Compound; Symmetry; System; Theory; Result
monoclinic VNi5; C2/m; (110) slab, 12.5 Å thin film; HSE06; theoretical band gap 0.00 eV
orthorhombic Ca2In8Ga; Cmmm; substitutional germanium on the indium site (site 3 of 3), 1 out of 24; LDA; density of states within about 0.4 eV of the Fermi level 0.459 states/eV per atom